Computed values

Calculations on a F<sub>O</sub>-Zn<sub>Sn</sub> pair in cassiterite (tin(IV) oxide) (charge 0, spin 1/2, about Cs symmetry, nucleus: Sn with 6 O at 2.06 to 2.07 Å, 4.81 Å from the atom with the most spin, mean of 2 alike) with HSE06 (remark: the isotropic part lacks core polarization) yield an isotropic ¹¹⁹Sn hyperfine coupling a of 12.0 MHz and an axial ¹¹⁹Sn hyperfine coupling b (A∥ = a + 2b) of -0.81 MHz.